Calculated properties

Crystal	Space group	System	Functional	Remark	Result
Ti2Ag	I4/mmm	(100) slab, 4.4 Å thin film	r2SCAN	-	γ_surf 1.98 J m-2
Fe5Co2Pt2Ni	P4mm	(110) slab, 5.7 Å thin film	HSE06	-	maximum atom-resolved spin moment 3.567 μ_B
Y2PdAs2	P63mc	substitutional platinum on the palladium site (PtPd), 1 out of 8	r2SCAN	-	substitutional energy -0.17 eV
Ag2V3S6Te	P-62m	(10-10) slab, 9.4 Å thin film	LDA	doubtful: it includes the strain energy of another functional's geometry	γ_surf 1.27 J m-2
SrMgBiI	R-3m	sheet, 1 layer	LDA	-	cleavage energy E_cl 0.14 J m-2
In2Au2Sn	P-3m1	(10-11) slab, 10.1 Å thin film	LDA	-	work function 4.63 eV
Ga3P2As	Cc	neutral copper in an interstitial position (Cu_i), supercell size: 36 atoms, reference: pure elements	WC	doubtful: it includes the strain energy of another functional's geometry	energy of formation 2.02 eV
Ag2Ga2S3Te	C2	As substituting for S (site 1 of 2), 1 in 12	HSE06	-	theoretical highest occupied to lowest unoccupied eigenvalue gap 0.000 eV; maximum atom-resolved spin moment 0.272 μ_B
MgZn2S2Se	Imm2	-	r²SCAN+D3(BJ)-ATM	-	effective mass of electrons 0.20 m_0
TlGaF6	R-3	substitutional zinc on the gallium site (ZnGa), 1 out of 4	HSE06	doubtful: the run may have ended in a false, metastable or unconverged electronic or spin state	theoretical largest energy gap near the Fermi level 3.800 eV; theoretical highest occupied to lowest unoccupied eigenvalue gap 0.000 eV; maximum atom-resolved spin moment 0.215 μ_B
Y6Cu6TeSe2	P-62m	-	PBEsol	-	D(E) averaged from about 0.4 eV below to about 0.4 eV above E_F 0.641 states/eV per atom; alloy formation enthalpy from the P-6m2 parent compounds Y2Cu2Te and Y2Cu2Se 5.666 meV atom⁻¹
Mn2AsSb	P-6m2	substitutional bismuth on the antimony site (BiSb), doped with 16.7% bismuth	PBEsol	-	D(E) averaged from about 0.4 eV below to about 0.4 eV above E_F 0.749 states/eV per atom; spin polarization near the Fermi level -27.68 %; total magnetic moment per cell 32.92 μ_B; maximum atom-resolved spin moment 2.818 μ_B
Mg2PN3	Cmc21	substitutional gold on the phosphorus site (AuP), doped with 16.7% gold	PBEsol+SOC	doubtful: the moment doesn't fit the electron count, so bands are partly filled on this k-mesh	total magnetic moment per cell 1.802 μ_B; maximum atom-resolved spin moment 0.400 μ_B; largest single-atom μ_orb (magnitude) 0.098 μ_B
Rb4O8ICl3	Imm2	-	HSE06	-	density 3.398 g/cc; avg. NN distance r_NN 1.962 Å; unit-cell parameter a 6.472 Å; unit-cell edge length b 15.91 Å; c lattice constant 6.672 Å; mean nearest-neighbour (NN) distance of chlorine for a coordination number of 2 1.554 Å
PtNi2	-	slab model of the (001) surface, approximately 11 Å thick, with Cu on the outermost Ni sites	HSE06	doubtful: the cells may be in different spin or electronic states, so their differences needn't come from the stated change	magnetic moment 0.64 μB/atom
RuRh3	-	slab model of the (100) surface, thickness ≈ 8 Å	HSE06	-	work function 5.25 eV